Calculated properties

Formula & Symmetry & Theory & Result \\
\hline
ZnPdSr₃ & P2₁/m, monoclinic & r²SCAN & electron occupation of the 4d subshell per palladium atom 9.7; palladium 4d band centre (filled states only, Fermi level at zero) -2.90 eV; electron occupation of the 3d subshell per zinc atom 10; zinc 3d band centre (filled states only, Fermi level at zero) -7.41 eV \\
MnPtCr2O8 & Cmmm & r²SCAN+U & electron occupation of the 2p subshell per oxygen atom 4.9; oxygen 2p band centre (filled states only, Fermi level at zero) -4.01 eV \\